First-principles data

[r²SCAN+rVV10] MoN3Ti2Zr6 (space group C2/m, no. 12), -1% uniaxial strain along [010]: calculated band gap = 0.00 eV
[HSE] K2O2Pd (space group Immm, no. 71): calculated band gap = 3.35 eV
[r²SCAN] AuMgPd2 (space group C2/m, no. 12): calculated band gap = 0.00 eV
[DFT-LDA] CoNiPt4 (space group P4/mmm, no. 123), +2.25% uniaxial strain along [100], other dimensions held: calculated band gap = 0.00 eV
[DFT-LDA] In2NP (space group P3m1, no. 156), at 1 GPa: calculated band gap = 0.00 eV
[PBEsol+DMFT] CrN2W (space group Pmm2, no. 25): calculated band gap = 0.00 eV
[HSE] C2Ge3Sn5 (space group R3m, no. 160), at 4 GPa: calculated band gap = 0.00 eV
[HSE] MgSSe4Zn4 (space group I-4m2, no. 119), +2% uniaxial strain along [001]: calculated band gap = 2.62 eV